In the lab, unstrained Bi2Te3 (R-3m) shows a hole mass of 0.21 m_e (300 K). Calculations on rhombohedral Bi2Te3 (space group R-3m) (+0.8% uniaxial strain along [0001]) with HLE17 yield a directionally averaged hole effective mass (harmonic mean) of 0.234 m0.